Simulation summary

Within RPBE//rev-vdW-DF2, Ru(cyclo[CH2CHCHCHCHCH])(C6H6) adsorbed on Ru(10-15) (remark: the same calculation in rev-vdW-DF2 missed its lab check) is found to have a formation energy (against Ru(s), CH4(g) and H2(g)) of 12.78 eV.

An O atom (neighbours Ga at 1.86 Å (which has 4 O), In at 2.09 Å (4 O), In at 2.37 Å (6 O), In at 2.43 Å (6 O); 3.34 Å from the defect) at an O vacancy (charge +1; the missing O was bonded to 4 In; nearest metals In at 2.0 Å, In at 2.4 Å, In at 2.6 Å, In at 2.6 Å and Zn at 3.3 Å) in amorphous 5:1:3 indium-gallium-zinc oxide was studied in LAK on r²SCAN geometries (remark: a learned potential made the glass; it may ionize in a larger cell), where its net s spin on the atom (in its PAW sphere) equals 0.007 electrons and its net p spin on the atom (in its PAW sphere) equals 0.064 electrons.

An O atom (bonded to 2 In and 1 Zn; 1.82 Å from the defect) at interstitial H (charge -1; as a hydroxyl; nearest metals In at 2.6 Å, Zn at 2.6 Å, In at 2.7 Å, Zn at 2.7 Å and In at 2.8 Å) in amorphous 5:1:6 indium-gallium-zinc oxide was studied in HSE06 on r²SCAN geometries (remark: such values missed their lab check; a learned potential made the glass; the structure isn't a minimum in HSE06; it may ionize in a larger cell; metals trap two of the electrons, and in HSE06 such forms are almost never as stable as charge +1; the sign means little, as η is near 1), where its quadrupole coupling C_Q of ¹⁷O equals -3.30 MHz.

Within PBEsol ΔSCF on r²SCAN+rVV10 geometries, a surface O atom (bonded to H and 3 Ti; donating an H bond to Br; level with the adsorbate-free surface's top heavy atom) beside reacted HBr (split into Br (with no bond to the surface) and H (on O)) on TiN(111) with a mixed O/OH termination (O:OH = 2:1) filling all sites of the next N layer (1.08 nm⁻² coverage) (remark: its lab check passed, but had no case like this; an idealized termination; other products may be lower) is found to have a core-level O 1s binding energy (from the Fermi level, calibrated to one measured line) of 531.49 eV.

the Zn–Se pair (neutral atoms, isolated) (lowest state found, E(AB) − E(A) − E(B)) was studied in scalar-relativistic r²SCAN (remark: not checked against measurements), where its interaction energy (0.25 Å apart) equals 10372.3 eV, its interaction energy (0.3 Å apart) equals 6835.5 eV, its interaction energy (0.35 Å apart) equals 4506.3 eV, its interaction energy (0.4 Å apart) equals 3096.6 eV, its interaction energy (0.45 Å apart) equals 2218.7 eV and its interaction energy (0.5 Å apart) equals 1619.9 eV.

Within r²SCAN+rVV10, a 5-layer stack of MoS2 in AbA BcB CbC AcA CbC stacking (stacking notation starts at the bottom, capitals mark anions) (remark: not checked against measurements) is found to have a calculated band gap of 1.1 eV.

Within GGA-PBEsol, the Si adatom on the Si/Ta-terminated (110) surface of CuAl₂-type Ta₂Si (bulk-truncated surface, most stable termination) (remark: not checked against measurements; this ideal face wouldn't be stable in equilibrium) is found to have an effective formation energy (against the bulk, stoichiometric crystal at 300 °C) of 0.14 eV.

A Ga atom (bonded to 4 O; 3.63 Å from the defect) at interstitial H (charge -1; as H on metal; nearest metals Zn at 1.5 Å, Ga at 2.1 Å, In at 3.3 Å, Zn at 3.4 Å and Ga at 3.5 Å) in amorphous In-Ga-Zn oxide (In:Ga:Zn = 1:2:1) was studied in r²SCAN (remark: such values missed their lab check; a learned potential made the glass; usually not the lowest form at this charge; includes a lasting rearrangement of the glass), where its quadrupole coupling C_Q of ⁷¹Ga equals 15.8 MHz and its field-gradient asymmetry η equals 0.73.

Pt₂CuAl (space group P4/mmm) (after r2SCAN structural relaxation) was studied in r²SCAN + spin-orbit coupling, where its product ρλ of resistivity and mean free path (constant mean free path, along a) equals 24.9 ×10⁻¹⁶ Ω m², its product ρλ of resistivity and mean free path (constant mean free path, along c) equals 15.7 ×10⁻¹⁶ Ω m² and its product ρλ of resistivity and mean free path (constant mean free path, from the conductivity's mean over directions) equals 20.8 ×10⁻¹⁶ Ω m².

Nb(Hf)–Nᵢ in monoclinic HfO₂ (space group P2₁/c) (charge 0, at a 3-fold site of O, C1 symmetry, atom: the defect's N, with 1 O, 1 Nb and 2 Hf as neighbours) was studied in r²SCAN (remark: the structure may be metastable in r2SCAN), where its single-atom (Einstein) wavenumber (stiffest axis, with all other atoms held) equals 795 cm-1, its single-atom (Einstein) wavenumber (middle axis, with all other atoms held) equals 569 cm-1 and its single-atom (Einstein) wavenumber (softest axis, with all other atoms held) equals 423 cm-1.

A Ga atom (with a share of the trapped electrons; neighbours O at 1.86, 1.89 and 1.95 Å; nearest metal Ga at 2.58 Å; 1.44 Å from the defect) at an O vacancy holding one H (charge -1; as H on metal; the missing O was bonded to 2 Ga and 1 Zn; nearest metals Ga at 1.4 Å, Ga at 1.4 Å, Zn at 1.9 Å, Ga at 3.8 Å and In at 3.8 Å) in low-density a-InGaZnO₄ (ρ = 5.24 g/cm³) was studied in HSE06 ΔSCF on r²SCAN geometries (remark: not checked against measurements; a learned potential made the glass; metals trap two of the electrons, and in HSE06 such forms are almost never as stable as charge +1; without the cell's charged background, about 0.2 eV higher per unit of positive charge), where its core-level Ga 2p binding-energy shift (relative to its element's mean in the defect-free film) equals -0.44 eV.

Within RPBE//rev-vdW-DF2, MoOBr₂* dissociation to MoBr₂* + O* over the hexagonal MoSi₂(101̄1) surface with Si termination (remark: this method puts whole depositions too far uphill) is found to have a reaction energy (each species adsorbed separately) of 0.04 eV.

the gas-phase dissociative ionization e⁻ + dmae → (CH3)2NCH2CH2⁺ (rearranged) + O + 2 e⁻ (parent molecule: 2-dimethylaminoethoxyl radical) was studied in CCSD(T)//ωB97X-D3(BJ) (remark: not checked against measurements), where its thermochemical threshold energy at 0 K equals 8.59 eV.

V(Ga)–V(N) in wurtzite GaN (space group P6₃mc) (charge +3, spin 3/2, about Cs symmetry, nucleus: Ga with 4 N at 1.93 to 1.95 Å, 1.94 Å from the atom with the most spin, mean of 2 alike) was studied in HSE (remark: a state with opposed spins is lower; the ground state is unsure; the isotropic part lacks core polarization), where its isotropic ⁶⁹Ga hyperfine coupling a equals -33.4 MHz and its axial ⁶⁹Ga hyperfine coupling b (A∥ = a + 2b) equals -0.33 MHz.

The reaction [C6H5N]H* + AlMe3 → [C6H5N]AlMe2* + CH4 (AlMe3 = trimethylaluminium) at a full inhibitor layer of aniline (bound by aniline + OH* → C6H6N* + H2O; 4.5 per nm²), less one molecule per cell, on a-Al₂O₃ slab with 7.2 surface OH per nm² (lateral cell area: 1.11 nm²) was studied in r²SCAN+rVV10 (remark: one patch of a glass that a learned potential made; the slab has a lower form), where its reacting H-C distance at the transition state equals 1.46 Å, its reacting Al-N distance at the transition state equals 1.99 Å, its reacting N-H distance at the transition state equals 1.29 Å and its reacting Al-C distance at the transition state equals 2.13 Å.

Within PBE0-D3(BJ)//ωB97X-D3(BJ), the gas-phase dissociative ionization e⁻ + Ru(iPrCp) → Ru + iPrCp⁺ (rearranged) + 2 e⁻ (remark: not checked against measurements; an atom's spin-orbit lowering may be too small) is found to have a thermochemical threshold energy at 0 K of 10.06 eV.